Formula, System, Method, Result
an isolated pair of neutral Al and Ru atoms, lowest electronic state found, scalar-relativistic r²SCAN, energy of the next electron configuration found above the lowest (0.2 Å apart) 0.67 eV; energy of the next electron configuration found above the lowest (0.25 Å apart) 0.71 eV; energy of the next electron configuration found above the lowest (0.3 Å apart) 0.69 eV; energy of the next electron configuration found above the lowest (0.35 Å apart) 0.60 eV; energy of the next electron configuration found above the lowest (0.4 Å apart) 0.43 eV; energy of the next electron configuration found above the lowest (0.6 Å apart) 0.07 eV
an isolated pair of neutral Ne and Co atoms, lowest electronic state found, scalar-relativistic r²SCAN, energy of the next electron configuration found above the lowest (1.3 Å apart) 0.27 eV; energy of the next electron configuration found above the lowest (1.4 Å apart) 0.22 eV; energy of the next electron configuration found above the lowest (1.5 Å apart) 0.02 eV; energy of the next electron configuration found above the lowest (1.6 Å apart) 0.18 eV; energy of the next electron configuration found above the lowest (1.8 Å apart) 0.18 eV; energy of the next electron configuration found above the lowest (2 Å apart) 0.11 eV
Y + Cd system (two neutral atoms in free space), lowest electronic state found, scalar-relativistic r²SCAN, energy of the next electron configuration found above the lowest (0.3 Å apart) 0.09 eV; energy of the next electron configuration found above the lowest (0.35 Å apart) 0.78 eV; energy of the next electron configuration found above the lowest (0.4 Å apart) 0.16 eV; energy of the next electron configuration found above the lowest (0.45 Å apart) 0.06 eV; energy of the next electron configuration found above the lowest (0.5 Å apart) 0.83 eV; energy of the next electron configuration found above the lowest (0.6 Å apart) 0.29 eV
C + Cu system (two neutral atoms in free space), lowest electronic state found, scalar-relativistic r²SCAN, energy of the next electron configuration found above the lowest (0.45 Å apart) 0.03 eV; energy of the next electron configuration found above the lowest (1.1 Å apart) 0.86 eV; energy of the next electron configuration found above the lowest (1.2 Å apart) 0.64 eV; energy of the next electron configuration found above the lowest (1.3 Å apart) 0.44 eV; energy of the next electron configuration found above the lowest (1.4 Å apart) 0.29 eV; energy of the next electron configuration found above the lowest (1.5 Å apart) 0.17 eV
Ag + Re system (two neutral atoms in free space), lowest electronic state found, scalar-relativistic r²SCAN, energy of the next electron configuration found above the lowest (0.45 Å apart) 0.28 eV; energy of the next electron configuration found above the lowest (0.5 Å apart) 0.22 eV; energy of the next electron configuration found above the lowest (0.6 Å apart) 0.70 eV; energy of the next electron configuration found above the lowest (0.7 Å apart) 0.28 eV; energy of the next electron configuration found above the lowest (0.8 Å apart) 0.59 eV; energy of the next electron configuration found above the lowest (0.9 Å apart) 0.57 eV
an isolated pair of neutral Tc and W atoms, lowest electronic state found, scalar-relativistic r²SCAN, energy of the next electron configuration found above the lowest (0.8 Å apart) 0.08 eV; energy of the next electron configuration found above the lowest (0.9 Å apart) 0.31 eV; energy of the next electron configuration found above the lowest (1 Å apart) 0.34 eV; energy of the next electron configuration found above the lowest (1.1 Å apart) 0.19 eV; energy of the next electron configuration found above the lowest (1.2 Å apart) 0.01 eV; energy of the next electron configuration found above the lowest (1.3 Å apart) 0.26 eV
single gas-phase pair of neutral Ru atoms, lowest electronic state found, scalar-relativistic r²SCAN, energy of the next electron configuration found above the lowest (1.4 Å apart) 0.40 eV; energy of the next electron configuration found above the lowest (1.5 Å apart) 0.59 eV; energy of the next electron configuration found above the lowest (1.6 Å apart) 0.67 eV; energy of the next electron configuration found above the lowest (1.8 Å apart) 0.15 eV; energy of the next electron configuration found above the lowest (2 Å apart) 0.33 eV
C + Zr system (two neutral atoms in free space), lowest electronic state found, scalar-relativistic r²SCAN, energy of the next electron configuration found above the lowest (1.1 Å apart) 0.49 eV; energy of the next electron configuration found above the lowest (1.2 Å apart) 0.80 eV; energy of the next electron configuration found above the lowest (1.3 Å apart) 0.87 eV; energy of the next electron configuration found above the lowest (1.4 Å apart) 0.67 eV; energy of the next electron configuration found above the lowest (1.5 Å apart) 0.37 eV